Simulation summary

Cd4TeSe3 (I-42m) / r²SCAN / volume per atom 30 Å³/atom
rhombohedral Pt<sub>7</sub>RuN<sub>16</sub> (R-3, #148) / r²SCAN / volume per atom 9 Å³/atom